Simulation summary

Crystal  Space group  Case  Method  Remark  Result
VSn2  -  (0001) film, about 7 Å thick  GGA-PBEsol  -  workfunction 4.29 eV
HfZrNb2Si2  I4mm  (100) surface, 7.6 Å film  DFT-LDA  doubtful: it includes the strain energy of another functional's geometry  surface energy σ 2.72 J/m2
wolframite-type NiMoO4  P2/c  copper dopant on a nickel site, 1 of 4 replaced  TASK  not the ground state  net μ_spin per cell 6.998 Bohr magnetons; largest single-site spin moment (m_max) 1.674 Bohr magnetons
Ag6SiSO8  I41/amd  cadmium dopant on a silver site (4-fold site), 1 of 12 replaced  HSE  -  computed largest Eg near the Fermi energy 0.967 eV; computed E_gap (HOMO-LUMO) 0.000 eV